Calculated properties

crystal  system  method  remark  result
In-Ga-Zn oxide (amorphous, 3:2:1 metal atomic ratio)  O atom (bonded to 2 Ga and 1 Zn; 3.91 Å from the defect) at interstitial H (charge -1; as H on metal; nearest metals Zn at 1.6 Å, In at 1.9 Å, In at 2.8 Å, Ga at 3.1 Å and In at 3.4 Å)  LAK on r2SCAN geometries  such values missed their lab check; a learned potential made the glass; usually not the lowest form at this charge; includes a lasting rearrangement of the glass; the sign means little, as η is near 1  ¹⁷O quadrupolar coupling constant C_Q 4.34 MHz
amorphous In-Ga mixed oxide with a molar In-to-Ga ratio of 2:1  O atom (bonded to 3 In and 1 Ga at 1.90 to 2.35 Å), defect-free, quenched sample 4  DFT-r2SCAN  such values missed their lab check; a learned potential made the glass  ¹⁷O quadrupolar coupling constant C_Q -2.41 MHz; EFG tensor asymmetry 0.81
amorphous Ga-Zn mixed oxide with a molar Ga-to-Zn ratio of 1:1  O atom (bonded to 1 Ga and 2 Zn; 3.15 Å from the defect) at an O vacancy (charge 0; the missing O was bonded to 2 Ga and 1 Zn; nearest metals Zn at 1.4 Å, Ga at 1.7 Å, Ga at 3.0 Å, Ga at 3.1 Å and Ga at 3.4 Å)  LAK on r2SCAN geometries  such values missed their lab check; a learned potential made the glass; the sign means little, as η is near 1  ¹⁷O quadrupolar coupling constant C_Q -3.68 MHz
In-Ga-Zn oxide (amorphous, 2:1:3 metal atomic ratio)  O atom (bonded to 1 In, 1 Ga and 1 Zn at 1.81 to 2.09 Å), defect-free, quenched sample 5  HSE06 on r2SCAN geometries  such values missed their lab check; a learned potential made the glass  ¹⁷O quadrupolar coupling constant C_Q 4.47 MHz
In-Ga-Zn oxide (amorphous, 1:4:1 metal atomic ratio)  O atom (bonded to 2 Ga and 1 Zn; 3.97 Å from the defect) at interstitial H (charge +1; as a hydroxyl; nearest metals Ga at 2.3 Å, Zn at 2.4 Å, Zn at 2.4 Å, Ga at 2.7 Å and Ga at 3.0 Å)  DFT-r2SCAN  such values missed their lab check; a learned potential made the glass; the sign means little, as η is near 1  ¹⁷O quadrupolar coupling constant C_Q 3.54 MHz; EFG tensor asymmetry 0.91
In-Ga-Zn oxide (amorphous, 10:1:1 metal atomic ratio)  O atom (neighbours Ga at 1.88 Å (which has 4 O), Zn at 1.97 Å (4 O), In at 2.22 Å (5 O), In at 2.33 Å (5 O); 2.85 Å from the defect) at interstitial H (charge -1; as H on metal; nearest metals In at 1.8 Å, Zn at 2.7 Å, In at 2.9 Å, In at 3.3 Å and Ga at 3.3 Å)  LAK on r2SCAN geometries  such values missed their lab check; a learned potential made the glass; the structure isn't a minimum in HSE06; usually not the lowest form at this charge  ¹⁷O quadrupolar coupling constant C_Q -2.56 MHz; EFG tensor asymmetry 0.23
amorphous Ga-Zn mixed oxide with a molar Ga-to-Zn ratio of 5:1  O atom (bonded to 3 Ga; 3.91 Å from the defect) at interstitial H (charge +1; as a hydroxyl; nearest metals Ga at 2.4 Å, Ga at 2.5 Å, Ga at 2.5 Å, Zn at 3.0 Å and Ga at 3.1 Å)  DFT-r2SCAN  such values missed their lab check; a learned potential made the glass  ¹⁷O quadrupolar coupling constant C_Q 4.35 MHz; EFG tensor asymmetry 0.89
amorphous In-Ga oxide (In:Ga = 1:5)  O atom (neighbours Ga at 1.84 Å (which has 4 O), Ga at 1.85 Å (4 O), Ga at 1.97 Å (5 O); 2.57 Å from the defect) at an O vacancy holding one H (charge +1; as H on metal; the missing O was bonded to 3 Ga; nearest metals Ga at 2.0 Å, Ga at 2.1 Å, Ga at 2.2 Å, In at 3.5 Å and In at 3.7 Å)  LAK on r2SCAN geometries  such values missed their lab check; a learned potential made the glass  ¹⁷O quadrupolar coupling constant C_Q 5.60 MHz; EFG tensor asymmetry 0.82
In-Ga-Zn oxide (amorphous, 3:1:1 metal atomic ratio)  O atom (bonded to 3 In and 1 Zn; 3.08 Å from the defect) at an O vacancy with one H 2.1 Å away (charge -1; as H on metal; the missing O was bonded to 1 In and 3 Zn; the metals nearest to the vacant site are Zn at 1.6 Å, Zn at 1.9 Å, In at 2.0 Å, Zn at 2.7 Å and Zn at 3.3 Å)  HSE06 on r2SCAN geometries  such values missed their lab check; a learned potential made the glass; it may ionize in a larger cell; metals trap two of the electrons, and in HSE06 such forms are almost never as stable as charge +1  ¹⁷O quadrupolar coupling constant C_Q -2.32 MHz
amorphous In-Zn oxide (In:Zn = 5:1)  O atom (bonded to 4 In; 3.35 Å from the defect) at interstitial H (charge -1; as a hydroxyl; nearest metals Zn at 2.5 Å, In at 2.6 Å, In at 2.9 Å, In at 2.9 Å and In at 3.0 Å)  DFT-r2SCAN  such values missed their lab check; a learned potential made the glass; it may ionize in a larger cell; metals trap two of the electrons, and in HSE06 such forms are almost never as stable as charge +1  ¹⁷O quadrupolar coupling constant C_Q -1.77 MHz; EFG tensor asymmetry 0.80
amorphous InGaZnO4 (cooled at 3 K/ps)  O atom (bonded to 1 In, 1 Ga and 1 Zn; 2.82 Å from the defect) at an O vacancy holding one H (charge -1; as H on metal; the missing O was bonded to 1 In, 1 Ga and 1 Zn; nearest metals Zn at 1.7 Å, In at 2.0 Å, Ga at 2.6 Å, Ga at 3.4 Å and Ga at 3.6 Å)  DFT-r2SCAN  such values missed their lab check; a learned potential made the glass; metals trap two of the electrons, and in HSE06 such forms are almost never as stable as charge +1  ¹⁷O quadrupolar coupling constant C_Q 3.88 MHz; EFG tensor asymmetry 0.43
amorphous In-Zn mixed oxide with a molar In-to-Zn ratio of 2:1  O atom (bonded to 2 In and 2 Zn; 3.29 Å from the defect) at an O vacancy holding one H (charge -1; as H on metal; the missing O was bonded to 2 In and 2 Zn; nearest metals Zn at 1.8 Å, In at 1.8 Å, Zn at 2.3 Å, In at 2.3 Å and Zn at 3.3 Å)  LAK on r2SCAN geometries  such values missed their lab check; a learned potential made the glass; the structure isn't a minimum in HSE06; it may ionize in a larger cell; metals trap two of the electrons, and in HSE06 such forms are almost never as stable as charge +1; the sign means little, as η is near 1  ¹⁷O quadrupolar coupling constant C_Q -1.01 MHz
In-Ga-Zn oxide (amorphous, 1:2:1 metal atomic ratio)  O atom (bonded to 1 In and 2 Ga; 2.71 Å from the defect) at interstitial H (charge +1; as a hydroxyl; nearest metals Ga at 2.3 Å, Ga at 2.6 Å, In at 2.7 Å, Ga at 2.8 Å and In at 3.0 Å)  DFT-r2SCAN  such values missed their lab check; a learned potential made the glass  ¹⁷O quadrupolar coupling constant C_Q 5.11 MHz; EFG tensor asymmetry 0.43
amorphous Ga-Zn oxide (Ga:Zn = 2:1)  O atom (neighbours Ga at 1.85 Å (which has 4 O), Zn at 1.91 Å (5 O), Zn at 1.96 Å (4 O); 2.95 Å from the defect) at interstitial H (charge -1; as H on metal; nearest metals Ga at 1.7 Å, Zn at 1.8 Å, Ga at 2.2 Å, Zn at 3.0 Å and Ga at 3.1 Å)  HSE06 on r2SCAN geometries  such values missed their lab check; a learned potential made the glass; usually not the lowest form at this charge  ¹⁷O quadrupolar coupling constant C_Q 4.62 MHz; EFG tensor asymmetry 0.64
amorphous In-Ga mixed oxide with a molar In-to-Ga ratio of 1:2  O atom (bonded to 1 In and 2 Ga at 1.85 to 2.11 Å), defect-free, quenched sample 4  HSE06 on r2SCAN geometries  such values missed their lab check; a learned potential made the glass  ¹⁷O quadrupolar coupling constant C_Q 5.56 MHz
amorphous In-Ga mixed oxide with a molar In-to-Ga ratio of 3:1  O atom (bonded to 4 In; 2.86 Å from the defect) at an O vacancy (charge +2; the missing O was bonded to 4 In; nearest metals In at 2.2 Å, In at 2.4 Å, In at 2.7 Å, In at 2.7 Å and In at 3.3 Å)  HSE06 on r2SCAN geometries  such values missed their lab check; a learned potential made the glass; includes a lasting rearrangement of the glass  ¹⁷O quadrupolar coupling constant C_Q 1.68 MHz